First-principles data

Task: estimate the r²SCAN result for YScAg4 (P4/mmm).
Answer: Bader volume averaged over Y sites 15.6 Å3, Bader volume averaged over Sc sites 11.6 Å3 and Bader volume averaged over Ag sites 23.0 Å3

Task: estimate the r²SCAN result for intermetallic NiCu₃ (Imm2, No. 44).
Answer: formation energy from the elements 0.04 eV per atom

Task: estimate the r²SCAN result for Y2Ni3Zn (P63/mmc).
Answer: bulk modulus B0 112 GPa

Task: estimate the HSE06 result for potassium calcium iridium oxide (K₃CaIrO₆) (R3̄c, No. 167).
Answer: largest unsigned sphere-projected magnetic moment among iridium sites 0.80 μ_B and largest unsigned sphere-projected magnetic moment among oxygen sites 0.12 μ_B

Task: estimate the r2SCAN+rVV10 result for KPSe₂S (Immm, No. 71).
Answer: average partial charge on potassium by Bader partitioning 0.84 e, average partial charge on phosphorus by Bader partitioning 0.84 e, average partial charge on selenium by Bader partitioning -0.53 e and average partial charge on sulfur by Bader partitioning -0.62 e

Q: What does r2SCAN+U+rVV10 give for Zn2MnCl6 (C2/c)?
A: The average partial charge on zinc by Bader partitioning is 1.18 e, the average partial charge on manganese by Bader partitioning is 1.47 e and the average partial charge on chlorine by Bader partitioning is -0.64 e.

Q: What does r²SCAN give for platinum gallium antimonide (Pt₃Ga₂Sb) (Cmcm, No. 63)?
A: The unscreened free-electron (Drude) plasma energy is 5.56 eV, the minimum unscreened ħω_p over polarizations is 5.07 eV, the energy of the lowest-lying plasmon is 16.77 eV, the plasmonic quality factor −ε1/ε2 at 633 nm is 0.64, the solar absorptance αs (opaque) is 35 % and the visible light transmission (VLT) through a 10 nm film is 34 %.

Q: What does r²SCAN give for barium iridium tantalum oxide (Ba₂IrTaO₆) (Fm3̄m, No. 225)?
A: The EFG Vzz (Ba) is 0.00 ×10²¹ V/m², the EFG Vzz (Ir) is 0.00 ×10²¹ V/m², the EFG Vzz (Ta) is 0.00 ×10²¹ V/m², the EFG Vzz (O) is 8.52 ×10²¹ V/m², the (Vxx − Vyy)/Vzz at the O site is 0.00 and the O quadrupolar coupling magnitude is 5.28 MHz.

Q: What does r2SCAN+rVV10 give for Ag₂ICl₄ (C2/m, No. 12)?
A: The average partial charge on silver by Bader partitioning is 0.72 e, the average partial charge on iodine by Bader partitioning is 0.48 e and the average partial charge on chlorine by Bader partitioning is -0.48 e.

Task: estimate the r2SCAN+rVV10 result for SrMgSbI (R3̄m, No. 166).
Answer: effective mass of conduction electrons within the a–b plane 0.27 m₀ and electron effective mass along [001] 2.2 m₀

Q: What does r²SCAN give for intermetallic La₂Rh₇ (R3̄m, No. 166)?
A: The DOS at EF is 0.92 per eV per atom.

Task: estimate the r²SCAN result for intermetallic Ca₂ScPt₂ (C2/c, No. 15).
Answer: stiffness matrix element C11 94.2 GPa, stiffness matrix element C12 48.1 GPa, stiffness matrix element C13 70.9 GPa, stiffness matrix element C22 73.2 GPa, stiffness matrix element C23 52.9 GPa and stiffness matrix element C33 106 GPa